Computed values

Q: What does r2SCAN give for LaAg2 (P6/mmm)?
A: The ε′(633 nm) is -7.9 and the Im(ε) at 633 nm is 8.4.

Q: What does r2SCAN give for MgN$_3$Zr$_2$ (Pnma)?
A: The ε′(633 nm) is -0.74 and the Im(ε) at 633 nm is 2.1.

Task: estimate the r2SCAN result for ordered Cu$_2$In$_{0.5}$Al$_{0.5}$ (F-43m).
Answer: ε′(633 nm) -23 and Im(ε) at 633 nm 30

Task: estimate the r2SCAN result for Ag$_2$ZnZr$_3$ (P4/mmm).
Answer: ε′(633 nm) -4.4 and Im(ε) at 633 nm 17

Q: What does r2SCAN give for Ca$_{12}$GaZn$_6$ (Im-3)?
A: The ε′(633 nm) is -11 and the Im(ε) at 633 nm is 9.8.

Q: What does r2SCAN give for Fe$_7$Ge (I4/mmm)?
A: The ε′(633 nm) is -5.9 and the Im(ε) at 633 nm is 20.

Q: What does r2SCAN give for La$_2$Mg$_6$Sn$_3$ (P-62m)?
A: The ε′(633 nm) is -6.4 and the Im(ε) at 633 nm is 31.

Task: estimate the r2SCAN result for Ba2Ag3Al4Ge (P-4m2).
Answer: ε′(633 nm) -9.3 and Im(ε) at 633 nm 17

Q: What does r2SCAN give for Mg4PdSb (C2/c)?
A: The ε′(633 nm) is -4.2 and the Im(ε) at 633 nm is 26.

Task: estimate the r2SCAN result for C$_5$NiTi$_7$ (Cmcm).
Answer: ε′(633 nm) 4.9 and Im(ε) at 633 nm 18

Task: estimate the r2SCAN result for AgPd$_6$Ta (P4/mmm).
Answer: ε′(633 nm) 9.6 and Im(ε) at 633 nm 49

Q: What does r2SCAN give for CuNb$_3$Pd$_2$ (P4/mmm)?
A: The ε′(633 nm) is -14 and the Im(ε) at 633 nm is 20.

Task: estimate the r2SCAN result for Mg$_2$ScSr (P4/mmm).
Answer: ε′(633 nm) -2.9 and Im(ε) at 633 nm 11

Task: estimate the r2SCAN result for Au$_2$Sc$_3$Sn$_3$ (P-62m).
Answer: ε′(633 nm) -3.4 and Im(ε) at 633 nm 21

Q: What does r2SCAN give for Cu$_6$LuO$_8$ (Fm-3m)?
A: The ε′(633 nm) is 2.7 and the Im(ε) at 633 nm is 5.0.

Q: What does r2SCAN give for Ag$_3$Pd$_2$Sr$_4$ (C2/m)?
A: The ε′(633 nm) is -7.4 and the Im(ε) at 633 nm is 8.5.

Task: estimate the r2SCAN result for AuLaNi (C2/m).
Answer: ε′(633 nm) -2.1 and Im(ε) at 633 nm 19

Task: estimate the r2SCAN result for In$_8$Mg$_2$Ni (P4/mmm).
Answer: ε′(633 nm) -34 and Im(ε) at 633 nm 24

Task: estimate the r2SCAN result for ordered CuTe$_{0.25}$Se$_{0.5}$S$_{0.25}$ (I-4).
Answer: ε′(633 nm) -5.9 and Im(ε) at 633 nm 1.5

Task: estimate the r2SCAN result for V2W2Mo3 (C2/m).
Answer: ε′(633 nm) -2.1 and Im(ε) at 633 nm 28

Task: estimate the r2SCAN result for Au$_5$Sc$_3$ (P4/mmm).
Answer: ε′(633 nm) 7.4 and Im(ε) at 633 nm 15

Task: estimate the r2SCAN result for Al$_{11}$Co$_4$ (P-1).
Answer: ε′(633 nm) 8.4 and Im(ε) at 633 nm 22

Q: What does r2SCAN give for Ca2CuBe2P3 (P63/mmc)?
A: The ε′(633 nm) is 16 and the Im(ε) at 633 nm is 1.1.

Task: estimate the r2SCAN result for BaAg2Ga2 (I4/mmm).
Answer: ε′(633 nm) -8.7 and Im(ε) at 633 nm 15

Task: estimate the r2SCAN result for CHfMgZr$_2$ (P4/mmm).
Answer: ε′(633 nm) 4.0 and Im(ε) at 633 nm 18

Q: What does r2SCAN give for AlBaCuGe$_2$ (I-4m2)?
A: The ε′(633 nm) is 1.4 and the Im(ε) at 633 nm is 21.

Task: estimate the r2SCAN result for Hf$_6$InSb$_2$ (P-62m).
Answer: ε′(633 nm) -0.16 and Im(ε) at 633 nm 24

Task: estimate the r2SCAN result for Ga$_3$Mg$_2$Pd (Pmm2).
Answer: ε′(633 nm) -9.9 and Im(ε) at 633 nm 26

Task: estimate the r2SCAN result for InIr$_3$Sc$_4$ (P4/mmm).
Answer: ε′(633 nm) -3.5 and Im(ε) at 633 nm 10

Task: estimate the r2SCAN result for InN$_2$SiTi$_4$ (P-6m2).
Answer: ε′(633 nm) 3.5 and Im(ε) at 633 nm 21

Task: estimate the r2SCAN result for La6Mg23 (Fm-3m).
Answer: ε′(633 nm) -15 and Im(ε) at 633 nm 18

Q: What does r2SCAN give for P$_2$Si$_2$Ti$_5$ (Cmce)?
A: The ε′(633 nm) is 1.9 and the Im(ε) at 633 nm is 15.